Computed values

Within PBEsol, W2MoSi6 (C2/m) is found to have a lattice constant a of 11.97 Å, a b lattice parameter of 4.530 Å, a unit-cell parameter c of 4.522 Å, a ρ of 8.715 g/cm³, an average nearest-neighbor distance ⟨dNN⟩ of 2.593 Å and an interaxial angle β in the conventional cell of 100.8 degrees.
Within PBEsol, Sb substituting for Sn (site 4 of 5) in SiSn (R3m) (5% Sb) is found to have a lattice constant a of 4.231 Å, a unit-cell parameter c of 51.97 Å, an avg. dopant–NN distance (4 neighbors) of 2.808 Å and a change in average atomic volume of 0.119 %.
Within r²SCAN, Zr on the Nb site in A15 niobium-germanium (1 in 24) is found to have a ΔE_sub of 0.2 eV.
Within HSE06@PBE, a 2D sheet of monoclinic Cl4 Pd1 Pt1 (Pc, no. 7) (1 layer) (remark: doubtful) is found to have an electron affinity of 4.8 eV.
Experiment gives Pd4S (P-421c) a = 5.115, c = 5.59 Å (tetragonal, Pd4Se type) and a density of 10.27 g/cm³ (single crystal, 298 K). tetragonal tetrapalladium sulfide (P-42_1c, no. 114) was studied in r²SCAN, where its lattice constant a equals 5.153 Å, its unit-cell parameter c equals 5.627 Å, its ρ equals 10.17 g/cm³, its average nearest-neighbor distance ⟨dNN⟩ equals 2.344 Å and its minimum atomic pair distance r_min equals 2.344 Å.
MgZn4S5 (R3m) was studied in r²SCAN, where its computed widest DOS gap near the Fermi level EF equals 2.829 eV and its computed energy gap between occupied and unoccupied states equals 2.829 eV.
a (010)-oriented monoclinic ordered NiGe0.5Si0.5 surface (P2_1/m, no. 11) (5.1 Å film) was studied in PBE, where its WF equals 4.5 eV.
Within PET-MAD-S 1.6 (machine-learned potential), a (010)-oriented FeB-type YPt surface (6.7 Å film) is found to have a surface formation energy of 1.4 J m-2.